Simulation summary

Within r2SCAN, the (0001) surface of hexagonal MnNiGa (P63/mmc) is found to have a work function of 3.7 eV.
Y4B (Cmcm, #63) was studied in r2SCAN, where its density equals 4.50 g/cm³, its energy above competing phases equals 83 meV/atom, its cohesive energy equals 4.64 eV/atom and its states at Fermi level equals 0.91 per eV per atom.
V6FeSn (Pm-3, #200) was studied in r2SCAN, where its largest atomic moment equals 2.28 μB, its magnetisation equals 0.00 T, its size of the spin polarisation at Fermi level equals 0.00 % and its lead of parallel spins over the best other order equals -6 meV per magnetic atom.
Within r2SCAN+rVV10, Mo2S5 (Cm, #8) is found to have a volume of 21 Å³/atom.
Within r2SCAN+rVV10, MgSe2 (R-3m) is found to have a volume of 24 Å³/atom.
BNO4 (Pbcm) was studied in r2SCAN+rVV10, where its bulk modulus equals 29 GPa.
ZrTaCo2 (Pmmn) was studied in PBEsol, where its bulk modulus equals 193 GPa.
RuTaO5 (P-1, #2) was studied in r2SCAN+rVV10, where its formation energy equals -2.1 eV/atom.
Ti7B10C2 (R-3m, #166) was studied in r2SCAN, where its shear modulus equals 250.1 GPa and its Young's modulus equals 568 GPa.
LaCoNi4 (P6/mmm, #191) was studied in r2SCAN, where its largest atomic moment equals 1.72 μB, its magnetisation equals 0.40 T, its size of the spin polarisation at Fermi level equals 67 % and its lead of parallel spins over the best other order equals 13 meV per magnetic atom.
Within r2SCAN+rVV10, Al2TeS4 (I4/m, #87) is found to have a net magnetic moment of 0.0 μB/atom.
Pt8ReO4(PO4)(SO4)6 (P2) was studied in HSE06, where its calculated band gap equals 1.5 eV.
Within PBEsol, a (01-13)-oriented Na2In3Bi3 surface (P3m1, #156) is found to have a surface energy of 0.4 J/m2.
Cu2RuWO6 (P1, #1) was studied in r2SCAN, where its net magnetic moment equals 0.0 μB/atom.
Within r2SCAN, HfFeP (Pnma, #62) is found to have a formation energy of -1.0 eV/atom.
Within r2SCAN, SrZnGa2S5 (P1, #1) is found to have a formation energy of -1.2 eV/atom.